MS-B86bl gives a neutral N interstitial in MoIr6Rh in P-6m2 (24-atom cell) a N(E) within ~0.4 eV of EF of 0.885 states/eV per atom.
r²SCAN gives a neutral Ga_{As} center (site 1 of 2) in Ga₆NP₃As₂ in Pm, monoclinic (24-atom host supercell, chemical potentials taken from the elemental phases) (remark: doubtful) a formation energy of 1.91 eV.
PBEsol gives SnSi₂Ge₃ in C222₁, orthorhombic a shear modulus (VRH average) of 46.83 GPa, a Young's modulus E in the Hill approximation of 115.1 GPa, an isotropic Poisson ratio (VRH) of 0.229, a Vickers hardness predicted by an empirical model of 7.072 GPa, a polycrystalline longitudinal sound velocity of 5.364 km/s and a speed of sound (shear waves, polycrystal) of 3.182 km/s.
PBEsol predicts that Al₂SSe₂ in Imm2, orthorhombic has an average electron effective mass of 0.37 m₀.
HSE06 gives CoW in R-3m, rhombohedral a magnetic moment of 0.95 μB/atom.
r²SCAN gives a Be_{Al} center in Al₂Ta₃C in P4₁32, cubic (1 out of 8) a lattice constant a of 7.035 angstrom, an average nearest-neighbor distance at the 12-coordinate dopant site of 2.827 angstrom and a relative change in volume per atom of -1.020 %.
r²SCAN gives YScTaNbO8 in P2 an average electron effective mass of 2.25 m₀.
PBEsol predicts that a (100) thin film of Zn₄PdPt (thickness: approx. 8 Å, indexing: ordered cell) has a N(E) within ~0.2 eV of EF of 0.311 states/eV per atom.
r²SCAN gives Zr2Ti5NiSi8 in Pm a lattice constant a of 6.476 angstrom, a unit-cell edge length b of 3.670 angstrom and a unit-cell edge length c of 10.20 angstrom.
HSE06 gives the (10-10) surface of PdNiGe in P-62m (10.8 Å film) a N(E) within ~0.2 eV of EF of 0.261 states/eV per atom.
LDA gives AlCo in P2₁3, cubic a N(E) within ~0.2 eV of EF of 0.796 states/eV per atom.
PET-OMAD-S (machine-learned potential) gives PtIrLaSi₂ in P4/nmm, tetragonal a frequency of the lowest Γ-point optical mode (negative values denote imaginary frequencies) of 73.26 cm⁻¹.
MS0 gives Y₂S₂Te in Immm, orthorhombic a V/N of 30.6 A^3/atom.
SevenNet-l3i5 (machine-learned potential) predicts that the Mn₅MoV₄(110) surface in P4/mmm, tetragonal (6.0 Å slab) has a γ_surf of 2.99 J/m2.
r²SCAN gives a Cd_{Ga} center in GaAgFr₂F₆ in Fm-3m, cubic (1 out of 4) a lattice constant a of 8.928 angstrom, an average nearest-neighbor distance at the 6-coordinate dopant site of 2.242 angstrom and a relative change in volume per atom of 0.898 %.
HSE06+D3(BJ) gives a Sc_{Hf} center (10-fold site) in Hf₃Te₂ in I4/mmm, tetragonal (1 out of 15) a substitution energy of 0.05 eV.
HSE03 gives MnAu5Zn2 in Pbam a N(E) within ~0.4 eV of EF of 0.270 states/eV per atom, a spin polarization near EF of -9.66 % and a highest spin magnetic moment among all atomic sites of 4.447 μB.
HSE06 predicts that a Sb_{Al} center (site 1 of 3) in h-Al₂Ti (1 out of 24) has a N(E) within ~0.4 eV of EF of 0.328 states/eV per atom.
r2SCAN+D3(BJ) gives a neutral Pt-on-Mg antisite in MgScPtCu in F-43m (32-atom cell) a N(E) within ~0.4 eV of EF of 0.518 states/eV per atom.
SG4 gives the Al₂PtIrMg₄(11-20) surface in P-6m2, hexagonal (8.6 Å slab) a work function φ of 4.14 eV.
PBEsol gives the Pd₃Ti(100) surface in I4/mmm, tetragonal (3.9 Å slab) a work function φ of 4.83 eV.
r²SCAN gives a Co_{Cu} center in CuPtLa₂Mg₄ in Amm2, orthorhombic (1 out of 4) a N(E) within ~0.4 eV of EF of 0.546 states/eV per atom.
SCAN gives Pt₁₄NbTa in P4/mmm, tetragonal a N(E) within ~0.4 eV of EF of 0.811 states/eV per atom.
PBEsol gives CuTiZr₂ in P4/mmm, tetragonal a V/N of 18.1 A^3/atom.
r²SCAN gives NiCoV₂Si₂ in R-3m, rhombohedral a magnetic moment of 0.38 μB/atom.
HSE06 gives the Rh₂BaB₂(101) surface in I4/mmm, tetragonal (7.3 Å slab) a theoretical band gap Eg of 0.00 eV.
HSE06 predicts that Sb substituting for Ag in delafossite AgInO2 in R-3m (1 in 7) (remark: doubtful: it includes the strain energy of another functional's geometry) has a substitution energy of 0.57 eV.
r²SCAN predicts that the NiCaSb₂(100) surface in P4/nmm, tetragonal (10.8 Å slab) (remark: doubtful) has a N(E) within ~0.2 eV of EF of 0.617 states/eV per atom.
HISS predicts that the (010) surface of Be2Zn3SSe4 in Cm (5.7 Å film) has a theoretical band gap Eg of 3.37 eV.
PBEsol predicts that NiCaPN in P4/nmm, tetragonal has a N(E) within ~0.2 eV of EF of 0.392 states/eV per atom, a shear modulus (VRH average) of 68.91 GPa, a Young's modulus E in the Hill approximation of 175.8 GPa, an elastic tensor component C11 of 201.7 GPa, an elastic tensor component C12 of 78.77 GPa and an elastic tensor component C13 of 87.73 GPa.
PET-MAD-S 1.6 (machine-learned potential) gives NbWCl8 in C2 (remark: doubtful: it includes the strain energy of another functional's geometry) a formation enthalpy of -1.29 eV/atom.
TM gives Sc2CuSe in Cmcm a N(E) within ~0.2 eV of EF of 0.625 states/eV per atom.